| Crystal | Space group | Functional | Formation energy [eV/atom] |
|---|---|---|---|
| Ta14W14O76Te | R3 | r²SCAN+rVV10 | -2.61 |
| InCdBr₃ | Pnma, No. 62 | r²SCAN | -0.95 |
| Ca₄LiNaRb₂I₁₂ | P2₁/c, No. 14 | r²SCAN+rVV10 | -1.73 |
| RhSmO₃ | P2₁/m, No. 11 | r²SCAN+rVV10 | -2.44 |
| Hf₉Al₂Hg₂N₆ | P-3m1, No. 164 | r²SCAN | -1.31 |
| Zn₂BiLi₃O₆ | Fddd, No. 70 | r²SCAN+rVV10 | -1.69 |
| Zn₂CdCaF₈ | I-4, No. 82 | r²SCAN | -2.97 |
| Rb2NaNbO4 | Pmmn | HSE | -2.21 |
| Bi₂Na₆O | C2/m, No. 12 | r²SCAN+rVV10 | -0.74 |
| CoThGe | P6₃/mmc, No. 194 | r²SCAN | -0.57 |
| Hf₇N | P6₃/mmc, No. 194 | GGA-PBEsol | -0.48 |
| MgBe₂P₂O₈ | C2/c, No. 15 | r²SCAN | -2.75 |
| Au₂MoW₂Si₅ | Pmmn, No. 59 | r²SCAN | -0.24 |
| Sr4CeO6 | R-3c | r²SCAN | -3.08 |
| RhGe₁₆F₃₁ | P1, No. 1 | r²SCAN+D4 | -2.10 |
| ZnSrSbF | P4/nmm, No. 129 | r²SCAN+rVV10 | -2.00 |
| TiSb2 | I4/mcm | r²SCAN | -0.41 |
| V₂Cr₂AlLiO₈ | Cmc2₁, No. 36 | r²SCAN+U | -2.61 |
| Pd₂Te₃S | P6₃mc, No. 186 | r²SCAN+rVV10 | -0.27 |
| Zn₇CuLi₂₄P₄ | P3m1, No. 156 | r²SCAN | -0.39 |
| KLiSn2 | I41/acd | r²SCAN+rVV10 | -0.29 |
| V₄BaC₄ | Cmcm, No. 63 | r²SCAN | -0.43 |
| Sn₄Al₇Mg₄Na₁₅O₃₀ | C2, No. 5 | r²SCAN | -2.44 |
| Zn₃HgTe₄ | P-43m, No. 215 | r²SCAN+rVV10 | -0.43 |